DFT-PBE run on Be2SrSi2 (space group I4/mmm) finished: heat of formation = -0.2 eV/atom
DFT-r2SCAN run on ThSrO3 (space group R3c) finished: heat of formation = -3.6 eV/atom
r2SCAN+rVV10 run on ScSbTe (space group P4/nmm) finished: heat of formation = -1.0 eV/atom
r2SCAN+U run on CrVO4 (space group Pnc2) finished: heat of formation = -2.3 eV/atom